r2SCAN run on Sr₃Pb₂Ti₆SnO₁₈ (space group #38) finished: formation energy from the elements = -2.98 eV atom⁻¹
HSE06 run on TiTa₃O₆ (space group #148), ISPIN = 1 finished: formation energy from the elements = -2.67 eV atom⁻¹
r2SCAN+rVV10 run on CsPrMgS₃ (space group #63) finished: formation energy from the elements = -1.93 eV atom⁻¹
rev-vdW-DF2 run on Pt2GaSe2 (space group P63/mmc) finished: formation energy from the elements = -0.35 eV atom⁻¹
r2SCAN run on Zr₆MnFeCo₉ZnSn₆ (space group #1) finished: formation energy from the elements = -0.26 eV atom⁻¹
r2SCAN run on CaTiTa₃V₂Co₂Ru₄Sb₇ (space group #160) finished: formation energy from the elements = -0.46 eV atom⁻¹
HSE06 run on ordered Hf₀.₈₇₅Ti₀.₁₂₅O₂ (space group #2) finished: formation energy from the elements = -3.56 eV atom⁻¹
r2SCAN run on TiAg₂C (space group #139) finished: formation energy from the elements = -0.38 eV atom⁻¹
r2SCAN run on SrHg₄Cd (space group #174) finished: formation energy from the elements = -0.29 eV atom⁻¹
r2SCAN run on Ni₈Ge₃O₁₂(AsO₄) (space group #6) finished: formation energy from the elements = -1.40 eV atom⁻¹
r2SCAN+rVV10 run on 4H-AlN (space group #186) finished: formation energy from the elements = -1.67 eV atom⁻¹; vs measured: AlN (hexagonal, P63mc): formation enthalpy = -318 kJ/mol (298.15 K)
r2SCAN+rVV10 run on VSbO₅ (space group #15) finished: formation energy from the elements = -2.01 eV atom⁻¹
r2SCAN+rVV10 run on Ca₃Bi₂Te₆ (space group #10) finished: formation energy from the elements = -1.16 eV atom⁻¹
r2SCAN+rVV10 run on ordered MgSe₀.₅S₀.₅ (space group #166) finished: formation energy from the elements = -1.57 eV atom⁻¹
r2SCAN+U run on Ba₅SrFe₄Ga₂Si₃O₂₁ (space group #3) finished: formation energy from the elements = -2.71 eV atom⁻¹
r2SCAN+rVV10 run on Cu₂ZnHfTe₄ (space group #111) finished: formation energy from the elements = -0.49 eV atom⁻¹